Q: What does SevenNet-l3i5 (machine-learned potential) give for TaNbO<sub>5</sub> [Pmn2<sub>1</sub>]?
A: The formation energy is -2.7 eV atom⁻¹.

Q: What does PBE+D3(BJ) give for the (100) surface of LaAlO<sub>3</sub> (lanthanum aluminate) [I4/mcm] (10.8-Å-thick slab)?
A: The ionization potential is 6.1 eV.